[r2SCAN+rVV10] initially bare Ni(100), after adsorbing 4.2 S per nm², reaction H2S(g) → S(surface) + H2(g), 0.96 nm² cell (remark: this method missed its lab check): ΔEr averaged over coverage from 0 to this value = -2.95 eV
[r²SCAN] amorphous In-Zn-O with In:Zn = 1:1, In atom (with a share of the trapped electrons; neighbours O at 2.18, 2.21, 2.27, 2.35 and 2.41 Å; nearest metal Zn at 2.71 Å; 2.0 Å from the defect) at an O vacancy (charge 0; the missing O was bonded to 2 In and 3 Zn; nearest metals Zn at 1.7 Å, In at 2.0 Å, Zn at 2.2 Å, Zn at 2.6 Å and In at 2.6 Å) (remark: a learned potential made the glass): s-electron gain inside the atomic sphere vs. the same atom with no defect = 0.11
[ωB97M-V without VV10//ωB97X-D3(BJ)] gaseous AlMe2(SMe), name: (methanethiolato)dimethylaluminium: μ = 1.64 D
[LDA] a (111) superlattice of perovskite SrTiO3 and SrSnO3, 3 and 1 cation planes in turn, stress-free, space group C2/m, pseudocubic axes a ≤ b ≤ c (remark: the same calculation in PBEsol on the r2SCAN+rVV10 structure missed its lab check; its symmetry isn't settled): ε∞,aa = 5.58, optical dielectric constant along the b axis = 5.57, ε∞ along c = 5.57
[optB88-vdW//rev-vdW-DF2] Ru(acac)2* + O* → Ru(CH3C(O)CHC(CH2)O)(acac)* + OH* on Ru(10-11), acac: acetylacetonate (remark: this method puts whole depositions too far uphill): energy change of the surface reaction, each species adsorbed on its own = -0.12 eV
[r2SCAN+rVV10] Al_Hf–V_O pair at the 180° domain wall lying in the (010) plane of the polar o-phase (Pca2₁) of Hf0.5Zr0.5O2, DW with tetragonal motif retained and polar layers lined up, [001] layered cation order, net defect charge +1 e, frac. coords (0, 0, 0) and (-0.25, -0.25, -0.25) in the nonpolar parent, O site (CN 3), 53 Å² of DW per defect (remark: not checked against measurements; the defect partly reverses its neighbours; the wall slides freely from some places; uncorrected for its images' field, which can attract the wall): energy of attraction between the defect and the domain wall (negative if they repel) = 0.925 eV
[r²SCAN] CuAu-I ordered InGaAs2, Y(Ga), q = 0, mostly random alloy modeled by alternating In/Ga (001) layers (remark: such values missed their lab check, which had only other elements; one k-point can split like atoms by about 0.3 eV): mean initial-state In 3d binding energy shift of 8 atoms at 4.2 Å from the defect centre, relative to the pristine crystal = 0.01 eV, mean initial-state Ga 2p binding energy shift of 4 atoms at 4.3 Å from the defect centre, relative to the pristine crystal = -0.08 eV
[r²SCAN] gallium(III) nitride: phonon band maximum for the 156-site supercell without the non-analytical correction (NAC) = 742 1/cm
[optB88-vdW//rev-vdW-DF2] elementary step Al(CH3)2Cl* + ScBr3* → Al(CH3)2BrCl* + ScBr2* on Al/Sc-terminated Al3Sc(111) (remark: the same calculation in rev-vdW-DF2 missed its lab check; a lower path, on which other bonds change too, may exist; only an estimate, as no saddle converged): ETS − EIS, with the reactants adsorbed separately as the initial state = 1.37 eV
[r2SCAN+rVV10] GaAs(110) surface without adsorbates, reaction SiH4(g) → SiH3* + H* (dissociative adsorption; SiH3 goes to the As atom and H to the Ga atom) at two top atoms that surface each other across a trough (bare Ga and bare As), 1.35 nm² surface cell (remark: this method missed its lab check on barriers): activation energy from the adsorbed state = 0.55 eV, transition state energy with respect to the isolated reactants = 0.20 eV, Ea,rev = 0.48 eV, energetic span of the reaction path (largest rise from any state to a later one) = 0.55 eV
[transition-state theory on rev-vdW-DF2//r2SCAN+rVV10] bare (010) surface plane of NiSi (Pnma indexing, shortest cell edge along b), reaction SiMe3(NMe2) → C5H14NSi* + H* (by C-H scission; SiMe3(NMe2) = (dimethylamino)trimethylsilane), supercell area 1.13 nm², p_gas = 10 Pa (remark: this method missed its lab check on sticking probabilities; the slab has a lower form; with estimated vibrations): Ea(from adsorbed state, 250 °C) in the Arrhenius rate law = 0.94 eV, base-10 logarithm of the unimolecular rate constant from the adsorbed state in s⁻¹ at 250 °C = 3.3, log10 of the reverse rate constant in s⁻¹ at 250 °C = 7.1, log10 of the reactive sticking probability at 250 °C = -4.5
[r2SCAN+rVV10//rev-vdW-DF2] elementary step *Al(acac) → *Al + *acac over Mo(321), acac: acetylacetonate (remark: this method puts whole depositions too far uphill): energy change of the surface reaction, each species adsorbed on its own = -0.16 eV